Computed values

According to harmonic phonons (r2SCAN, with PBEsol+U's Born charges), Na3CrF6 (trisodium hexafluorochromate) (Ia-3, #206) has a lowest Γ-point optical phonon frequency (r2SCAN, negative if imaginary) of 97 cm^-1, a highest optical phonon frequency at the Gamma point calculated with r2SCAN without LO/TO splitting of 539 cm^-1, a lowest phonon frequency at cell-doubling wave vectors from r2SCAN (negative values denote imaginary modes) of 62 cm^-1, a wavenumber of the largest imaginary mode at the r²SCAN level (written as negative, 0 if absent) of 0 cm^-1, a highest frequency in the r²SCAN phonon dispersion of 588 cm^-1 and a r²SCAN mean phonon frequency of 274 cm^-1.

According to r2SCAN, harmonic, GeLi3Pt4 (Im-3m, #229) has a lowest Γ-point optical phonon frequency (r2SCAN, negative if imaginary) of 75 cm^-1, a highest optical phonon frequency at the Gamma point calculated with r2SCAN without LO/TO splitting of 449 cm^-1, a lowest phonon frequency at cell-doubling wave vectors from r2SCAN (negative values denote imaginary modes) of 56 cm^-1, a wavenumber of the largest imaginary mode at the r²SCAN level (written as negative, 0 if absent) of 0 cm^-1, a highest frequency in the r²SCAN phonon dispersion of 482 cm^-1 and a r²SCAN mean phonon frequency of 238 cm^-1.